DFT results

## bare (0001) face of ruthenium, full inhibitor layer of trimethoxy(propyl)silane (bound by Si(nPr)(OMe)3 → SiC6H15O3* + ½ H2), 1.57 nm² cell, 1.9 molecules per nm²
r2SCAN+rVV10 results
average C-Ru bond length to the surface: 2.18 Å
average O-Ru bond length to the surface: 2.29 Å
mean charge of a molecule's largest adsorbed fragment from Bader analysis: -0.44 e
inhibitor-induced change in the dipole moment of the cell, relative to the uninhibited surface, positive if its positive end points away from the surface: 2.01 e Å